Relaxed structures from a DFT study of Al on W's site at the 1/2⟨111⟩ edge dislocation in W (Im-3m)

They can include metastable forms and reference structures, such as a clean host or a free molecule. Learned potentials proposed many of the starting structures, and made any amorphous part.

The defect in the dipole's cell (AlW608), relaxed in PBEsol with the first 430 atoms held:
609
Lattice="39.8148 0 0 0.4843 31.2347 -2.5757 0 0 7.7272" pbc="T T T"
W 19.298 15.622 -1.289
W 0.711 15.689 -1.291
W 3.355 15.82 -1.294
W 16.659 15.759 -1.286
W 6.01 15.929 -1.294
W 14.012 15.882 -1.284
W 8.679 15.984 -1.291
W 11.351 15.967 -1.287
W 0.592 20.234 -1.29
W 19.429 20.182 -1.291
W 3.272 20.339 -1.292
W 16.762 20.297 -1.286
W 5.967 20.417 -1.292
W 11.377 20.444 -1.288
W 14.076 20.389 -1.286
W 8.672 20.455 -1.29
W 3.152 24.807 -1.289
W 16.925 24.777 -1.291
W 5.909 24.88 -1.291
W 8.663 24.918 -1.29
W 11.415 24.911 -1.289
W 14.168 24.861 -1.289
W 40.011 29.091 -1.287
W 3.028 29.21 -1.289
W 17.08 29.177 -1.29
W 5.849 29.31 -1.29
W 14.257 29.289 -1.29
W 8.653 29.368 -1.291
W 11.45 29.361 -1.29
W 5.374 9.097 -0.057
W 7.901 9.272 -0.063
W 0.574 0.068 -0.001
W 17.627 0.074 -0.002
W 3.426 0.197 -0.001
W 14.772 0.211 -0.003
W 6.273 0.311 -0.003
W 11.928 0.324 0
W 9.102 0.365 -0.002
W 26.237 4.12 -0.001
W 29.012 4.095 0
W 31.789 4.123 0.001
W 23.455 4.192 0
W 34.573 4.195 0
W 20.657 4.295 0.002
W 37.372 4.295 -0.003
W 0.37 4.408 -0.006
W 17.84 4.415 0.005
W 3.21 4.536 -0.01
W 14.991 4.553 0.006
W 6.105 4.687 -0.01
W 12.079 4.715 -0.001
W 9.093 4.819 0
W 23.569 8.638 -0.002
W 26.292 8.576 -0.002
W 29.019 8.553 -0.001
W 31.748 8.574 0.001
W 34.474 8.634 0.002
W 20.855 8.729 0.001
W 37.193 8.722 -0.002
W 18.154 8.838 0.008
W 39.901 8.827 -0.008
W 2.76 8.949 -0.023
W 15.489 8.968 0.026
W 10.375 9.293 0.041
W 29.024 13.022 -0.001
W 31.713 13.048 0.002
W 23.664 13.137 -0.005
W 26.338 13.055 -0.004
W 34.39 13.124 0.003
W 37.052 13.234 0.002
W 21.007 13.252 -0.003
W 18.364 13.384 -0.001
W 39.701 13.363 0
W 2.523 13.502 -0.004
W 15.731 13.528 0.002
W 5.157 13.643 -0.005
W 7.801 13.742 -0.004
W 13.098 13.666 0.002
W 10.452 13.753 0
W 18.472 17.949 0.001
W 39.592 17.923 -0.003
W 2.43 18.047 -0.005
W 5.097 18.148 -0.005
W 15.82 18.071 0.002
W 7.779 18.21 -0.003
W 10.468 18.217 0
W 13.151 18.166 0.002
W 18.644 22.481 -0.005
W 2.308 22.552 -0.002
W 5.031 22.632 -0.004
W 15.933 22.578 -0.001
W 7.758 22.681 -0.003
W 10.486 22.687 -0.001
W 13.212 22.651 0
W 18.875 26.91 -0.005
W 2.158 26.983 0
W 16.072 27.02 -0.002
W 4.952 27.076 -0.002
W 7.733 27.134 -0.003
W 10.508 27.145 -0.002
W 13.285 27.104 -0.001
W 38.972 31.217 -0.001
W 12.895 9.13 0.063
W 7.845 6.914 1.249
W 22.458 2.027 1.288
W 36.509 2.071 1.286
W 19.623 2.152 1.289
W 39.346 2.193 1.285
W 2.385 2.325 1.284
W 16.77 2.29 1.288
W 13.895 2.44 1.286
W 5.261 2.468 1.286
W 8.141 2.579 1.282
W 11.014 2.568 1.288
W 28.098 6.325 1.287
W 30.85 6.332 1.288
W 22.591 6.436 1.289
W 25.346 6.362 1.287
W 33.605 6.383 1.288
W 19.829 6.534 1.292
W 36.365 6.465 1.286
W 17.058 6.646 1.3
W 39.13 6.564 1.281
W 2.091 6.674 1.271
W 4.908 6.789 1.259
W 14.248 6.765 1.31
W 11.331 6.902 1.325
W 25.418 10.831 1.284
W 28.12 10.79 1.286
W 30.826 10.796 1.288
W 33.528 10.847 1.29
W 22.728 10.913 1.284
W 36.219 10.936 1.29
W 20.054 11.022 1.287
W 38.894 11.047 1.287
W 17.401 11.149 1.293
W 1.731 11.175 1.279
W 4.355 11.326 1.27
W 14.775 11.3 1.302
W 6.958 11.479 1.267
W 9.565 11.543 1.288
W 12.173 11.461 1.306
W 22.818 15.442 1.283
W 36.124 15.464 1.291
W 20.178 15.576 1.285
W 38.766 15.598 1.287
W 1.592 15.734 1.284
W 17.539 15.714 1.289
W 14.896 15.844 1.292
W 4.239 15.86 1.281
W 12.24 15.945 1.29
W 6.899 15.955 1.283
W 9.57 15.986 1.287
W 1.483 20.271 1.284
W 17.653 20.261 1.288
W 4.169 20.369 1.283
W 6.868 20.435 1.285
W 12.278 20.431 1.289
W 14.973 20.361 1.29
W 9.574 20.457 1.287
W 1.309 24.746 1.289
W 17.845 24.745 1.283
W 4.072 24.835 1.286
W 15.086 24.836 1.286
W 6.828 24.898 1.285
W 9.58 24.921 1.286
W 12.332 24.899 1.287
W 1.141 29.131 1.288
W 18.025 29.135 1.285
W 3.97 29.246 1.286
W 6.786 29.336 1.285
W 12.383 29.343 1.285
W 15.196 29.255 1.286
W 9.586 29.374 1.285
W 3.644 8.994 2.544
W 6.228 9.16 2.504
W 8.746 9.3 2.54
W 18.579 0.028 2.575
W 1.525 0.112 2.575
W 4.377 0.238 2.574
W 15.724 0.166 2.573
W 7.218 0.338 2.571
W 12.874 0.291 2.574
W 10.042 0.362 2.574
W 27.163 4.106 2.575
W 29.937 4.099 2.576
W 32.716 4.143 2.576
W 24.384 4.164 2.575
W 35.505 4.226 2.575
W 21.591 4.258 2.577
W 38.308 4.331 2.572
W 1.313 4.449 2.568
W 18.781 4.373 2.579
W 15.946 4.505 2.583
W 4.167 4.583 2.566
W 7.089 4.737 2.574
W 13.058 4.661 2.581
W 10.076 4.81 2.566
W 24.476 8.614 2.573
W 27.2 8.563 2.574
W 29.928 8.555 2.576
W 32.656 8.59 2.577
W 21.758 8.696 2.575
W 35.381 8.661 2.577
W 19.052 8.8 2.581
W 38.098 8.755 2.572
W 0.982 8.865 2.564
W 16.375 8.921 2.593
W 13.754 9.07 2.625
W 11.222 9.255 2.642
W 27.232 13.038 2.573
W 29.921 13.024 2.576
W 24.554 13.105 2.571
W 32.607 13.068 2.578
W 21.891 13.211 2.572
W 35.28 13.158 2.579
W 19.244 13.339 2.574
W 37.936 13.276 2.577
W 0.766 13.408 2.574
W 16.608 13.479 2.577
W 3.401 13.55 2.571
W 13.976 13.623 2.578
W 6.037 13.683 2.571
W 11.336 13.732 2.577
W 8.685 13.758 2.573
W 19.353 17.905 2.576
W 0.66 17.966 2.572
W 16.705 18.033 2.577
W 3.317 18.084 2.57
W 14.043 18.138 2.578
W 5.99 18.174 2.571
W 8.675 18.219 2.573
W 11.364 18.205 2.576
W 16.838 22.548 2.574
W 3.215 22.581 2.572
W 14.12 22.63 2.576
W 5.939 22.653 2.572
W 8.667 22.688 2.573
W 11.395 22.68 2.575
W 3.09 27.016 2.574
W 17.005 26.986 2.572
W 5.88 27.1 2.573
W 8.658 27.144 2.573
W 11.433 27.137 2.574
W 14.212 27.08 2.574
W 20.015 31.216 2.575
W 3.022 6.712 3.841
W 5.87 6.835 3.829
W 5.223 11.382 3.842
W 7.826 11.514 3.846
W 20.57 2.109 3.864
W 37.454 2.111 3.861
W 0.48 2.236 3.86
W 17.724 2.243 3.864
W 3.342 2.372 3.86
W 14.856 2.39 3.862
W 6.223 2.512 3.862
W 11.973 2.532 3.86
W 9.099 2.584 3.859
W 26.263 6.345 3.862
W 29.015 6.322 3.863
W 31.768 6.345 3.864
W 23.51 6.408 3.863
W 34.524 6.407 3.863
W 20.75 6.499 3.866
W 37.286 6.497 3.86
W 0.238 6.599 3.854
W 17.984 6.607 3.872
W 15.193 6.724 3.884
W 8.96 6.919 3.85
W 12.319 6.864 3.899
W 26.318 10.813 3.861
W 29.022 10.786 3.862
W 31.728 10.808 3.864
W 23.624 10.882 3.859
W 34.427 10.874 3.866
W 20.943 10.983 3.861
W 37.113 10.971 3.865
W 18.283 11.105 3.866
W 39.78 11.088 3.86
W 2.609 11.222 3.852
W 15.648 11.246 3.874
W 13.041 11.413 3.883
W 10.437 11.53 3.874
W 21.058 15.53 3.86
W 37.005 15.508 3.865
W 39.646 15.643 3.862
W 18.419 15.668 3.863
W 2.473 15.778 3.858
W 15.778 15.802 3.867
W 5.124 15.897 3.857
W 13.127 15.916 3.867
W 7.788 15.974 3.86
W 10.46 15.981 3.864
W 18.542 20.222 3.863
W 2.377 20.306 3.859
W 15.868 20.331 3.865
W 5.068 20.395 3.859
W 7.77 20.447 3.861
W 13.178 20.412 3.865
W 10.476 20.453 3.863
W 2.231 24.778 3.863
W 16.005 24.808 3.861
W 4.99 24.859 3.861
W 7.746 24.911 3.861
W 10.498 24.919 3.862
W 13.25 24.882 3.862
W 18.971 29.092 3.86
W 2.086 29.171 3.863
W 16.137 29.217 3.861
W 4.91 29.28 3.861
W 13.319 29.319 3.861
W 7.72 29.356 3.861
W 10.518 29.371 3.861
W 16.676 0.12 5.149
W 5.325 0.277 5.149
W 13.822 0.253 5.149
W 8.161 0.356 5.148
W 36.438 4.259 5.149
W 39.246 4.369 5.146
W 2.259 4.491 5.142
W 5.133 4.634 5.141
W 11.078 4.768 5.137
W 25.384 8.593 5.149
W 39.001 8.79 5.146
W 1.873 8.905 5.135
W 4.513 9.043 5.108
W 7.064 9.223 5.073
W 28.128 13.027 5.149
W 25.445 13.078 5.147
W 22.777 13.173 5.147
W 20.125 13.295 5.148
W 1.645 13.455 5.149
W 4.278 13.598 5.146
W 6.918 13.717 5.147
W 38.711 17.879 5.149
W 1.544 18.008 5.147
W 4.206 18.118 5.146
W 6.884 18.195 5.147
W 17.742 22.515 5.148
W 4.122 22.608 5.147
W 6.848 22.669 5.148
W 17.939 26.949 5.147
W 6.806 27.119 5.148
W 9.583 27.148 5.149
W 15.141 27.052 5.149
W 39.438 0.025 5.15
W 2.475 0.155 5.151
W 10.984 0.347 5.151
W 25.311 4.14 5.151
W 28.088 4.098 5.151
W 30.863 4.108 5.152
W 22.524 4.224 5.152
W 33.644 4.167 5.151
W 19.72 4.334 5.154
W 16.896 4.459 5.158
W 14.028 4.606 5.156
W 8.095 4.783 5.159
W 28.11 8.556 5.15
W 30.838 8.562 5.152
W 33.565 8.611 5.153
W 22.663 8.666 5.15
W 36.287 8.69 5.151
W 19.952 8.763 5.154
W 17.263 8.878 5.163
W 14.616 9.017 5.187
W 12.057 9.2 5.225
W 9.556 9.3 5.156
W 30.817 13.033 5.152
W 33.499 13.094 5.154
W 36.167 13.195 5.154
W 38.819 13.319 5.152
W 17.486 13.431 5.151
W 14.854 13.577 5.154
W 12.218 13.703 5.154
W 9.568 13.762 5.15
W 20.233 17.86 5.15
W 17.589 17.992 5.153
W 14.932 18.106 5.154
W 9.572 18.221 5.15
W 12.259 18.189 5.153
W 1.403 22.52 5.151
W 15.027 22.606 5.151
W 9.577 22.69 5.15
W 12.304 22.668 5.151
W 1.223 26.947 5.152
W 4.022 27.047 5.15
W 12.358 27.123 5.15
W 20.968 31.17 5.151
W 35.567 2.032 6.438
W 21.515 2.067 6.44
W 18.675 2.197 6.44
W 38.399 2.151 6.436
W 1.431 2.28 6.436
W 15.814 2.339 6.439
W 4.301 2.42 6.437
W 12.933 2.49 6.436
W 7.182 2.55 6.436
W 10.057 2.582 6.439
W 27.181 6.332 6.438
W 29.933 6.325 6.439
W 24.428 6.383 6.439
W 32.686 6.362 6.44
W 35.444 6.435 6.438
W 21.671 6.467 6.441
W 38.208 6.53 6.435
W 1.163 6.636 6.426
W 18.907 6.569 6.446
W 3.961 6.749 6.413
W 6.849 6.882 6.393
W 27.219 10.799 6.437
W 29.924 10.788 6.439
W 32.629 10.825 6.441
W 21.835 10.947 6.436
W 24.52 10.855 6.435
W 35.324 10.903 6.442
W 38.005 11.008 6.439
W 0.849 11.131 6.433
W 19.167 11.063 6.44
W 16.523 11.196 6.447
W 3.483 11.273 6.424
W 6.089 11.435 6.417
W 8.694 11.537 6.429
W 21.938 15.485 6.435
W 37.886 15.553 6.44
W 16.128 6.685 6.456
W 13.293 6.811 6.466
W 10.273 6.922 6.451
W 13.906 11.357 6.457
W 11.304 11.501 6.455
W 29.904 19.713 -1.28
W 27.302 19.76 -1.303
W 32.512 19.805 -1.267
W 24.696 19.893 -1.307
W 22.075 20.048 -1.297
W 35.12 19.963 -1.276
W 37.751 20.109 -1.285
W 28.236 24.3 -1.321
W 25.28 24.436 -1.319
W 34.637 24.488 -1.271
W 22.458 24.558 -1.304
W 37.434 24.606 -1.276
W 0.389 24.713 -1.286
W 19.687 24.674 -1.296
W 28.528 28.656 -1.295
W 31.408 28.679 -1.285
W 25.658 28.756 -1.287
W 34.289 28.817 -1.288
W 22.774 28.91 -1.29
W 19.918 29.048 -1.291
W 37.161 28.961 -1.287
W 31.747 24.354 -1.24
W 26.547 22.061 -0.065
W 26.383 17.547 -0.005
W 29.03 17.489 -0.001
W 31.679 17.526 0.002
W 34.319 17.64 0.002
W 23.745 17.669 -0.004
W 21.112 17.813 -0.002
W 36.954 17.783 0.001
W 29.056 21.995 0.004
W 23.98 22.227 -0.033
W 34.103 22.186 0.037
W 36.731 22.334 0.014
W 21.332 22.365 -0.012
W 39.414 22.451 0.003
W 27.498 26.471 0.016
W 30.51 26.479 -0.034
W 24.549 26.647 -0.01
W 33.464 26.601 0.007
W 36.335 26.749 0.006
W 21.694 26.786 -0.008
W 39.165 26.873 0.002
W 27.609 30.896 -0.001
W 30.432 30.879 0.001
W 24.768 30.994 0.001
W 33.265 30.959 0
W 21.917 31.126 0.001
W 36.117 31.085 -0.003
W 31.561 22.002 0.063
W 25.277 1.925 1.288
W 28.079 1.871 1.289
W 30.874 1.885 1.288
W 33.684 1.961 1.288
W 25.471 15.33 1.282
W 28.136 15.265 1.284
W 30.807 15.271 1.29
W 33.472 15.345 1.292
W 28.169 19.731 1.271
W 30.777 19.737 1.305
W 25.562 19.835 1.267
W 33.384 19.848 1.307
W 22.952 19.998 1.275
W 35.995 20.013 1.297
W 20.314 20.138 1.284
W 38.635 20.152 1.289
Al 29.502 24.345 1.284
W 26.22 24.383 1.256
W 32.753 24.391 1.317
W 23.395 24.52 1.267
W 35.572 24.528 1.306
W 20.607 24.636 1.279
W 38.36 24.643 1.294
W 26.607 28.721 1.284
W 29.49 28.654 1.289
W 32.373 28.726 1.292
W 23.731 28.861 1.286
W 35.25 28.867 1.288
W 20.867 29.002 1.285
W 38.113 29.005 1.288
W 27.384 21.991 2.515
W 24.845 22.173 2.534
W 27.265 17.518 2.572
W 29.914 17.491 2.575
W 24.624 17.625 2.571
W 32.561 17.558 2.579
W 35.199 17.686 2.578
W 21.99 17.765 2.573
W 37.833 17.831 2.575
W 29.885 21.997 2.581
W 32.398 22.074 2.639
W 34.97 22.239 2.604
W 22.222 22.322 2.559
W 19.544 22.443 2.569
W 37.623 22.376 2.584
W 0.501 22.487 2.577
W 28.468 26.473 2.609
W 31.48 26.476 2.56
W 25.512 26.594 2.567
W 22.64 26.742 2.567
W 34.427 26.655 2.584
W 37.28 26.792 2.58
W 19.811 26.871 2.57
W 40.102 26.911 2.577
W 28.552 30.878 2.575
W 31.374 30.898 2.577
W 25.72 30.954 2.577
W 34.217 30.999 2.575
W 22.868 31.081 2.577
W 37.068 31.129 2.574
W 26.433 19.792 3.842
W 23.826 19.948 3.849
W 27.226 24.347 3.816
W 24.33 24.48 3.844
W 21.532 24.598 3.849
W 26.211 1.901 3.864
W 29.01 1.868 3.864
W 31.809 1.904 3.863
W 23.399 1.991 3.863
W 34.622 1.994 3.864
W 26.359 15.303 3.858
W 29.027 15.261 3.862
W 31.697 15.288 3.866
W 23.702 15.402 3.858
W 34.357 15.381 3.869
W 29.041 19.711 3.856
W 31.643 19.769 3.878
W 34.25 19.909 3.881
W 21.197 20.094 3.857
W 36.872 20.063 3.87
W 39.52 20.194 3.863
W 30.748 24.301 3.897
W 33.689 24.445 3.893
W 36.509 24.566 3.877
W 18.765 24.709 3.858
W 39.281 24.679 3.869
W 27.572 28.674 3.861
W 30.452 28.658 3.871
W 24.691 28.811 3.863
W 33.322 28.762 3.862
W 36.207 28.915 3.865
W 21.82 28.957 3.861
W 39.062 29.048 3.865
W 28.146 17.499 5.149
W 25.503 17.584 5.148
W 22.868 17.718 5.147
W 28.229 21.955 5.097
W 25.707 22.12 5.098
W 23.107 22.277 5.128
W 20.441 22.404 5.142
W 23.592 26.697 5.143
W 20.751 26.83 5.145
W 35.166 31.041 5.149
W 38.021 31.173 5.15
W 30.797 17.505 5.153
W 33.441 17.598 5.153
W 36.076 17.736 5.154
W 30.713 21.962 5.211
W 33.238 22.134 5.201
W 35.845 22.29 5.171
W 38.515 22.414 5.157
W 29.489 26.403 5.151
W 26.491 26.532 5.151
W 32.485 26.539 5.153
W 35.383 26.704 5.157
W 38.224 26.833 5.155
W 26.663 30.925 5.152
W 29.491 30.868 5.152
W 32.321 30.928 5.151
W 23.82 31.036 5.153
W 27.146 1.883 6.44
W 29.941 1.873 6.439
W 32.744 1.929 6.44
W 24.337 1.957 6.439
W 27.246 15.279 6.435
W 29.917 15.262 6.439
W 32.584 15.315 6.444
W 24.585 15.365 6.433
W 35.241 15.42 6.443
